Crystal; Case; Theory; Remark; Result
bare Ru(0001); "reaction [S]* + Ru(EtCp)2 → EtCp* + [S]Ru(EtCp) (Ru(EtCp)2 = bis(ethylcyclopentadienyl)ruthenium) at a full inhibitor layer of benzenethiol (bound by PhSH → C6H5* + S* + ½ H2; 1.9 per nm²), 1.57 nm² cell"; rev-vdW-DF2//r²SCAN+rVV10; "not checked against measurements; the separated products may be too high"; ΔE, separated reactants → separated products 4.59 eV
HCOOH* dissociation to HCOO* + H* on O/Mo(110) with 6.2 O atoms/nm²; supercell area of 1.12 nm²; r²SCAN+rVV10//rev-vdW-DF2; "not checked against measurements; the layer rearranges into a higher form than its reference, and a lower one may exist"; surface reaction energy ΔE, each adsorbate in its own cell -1.18 eV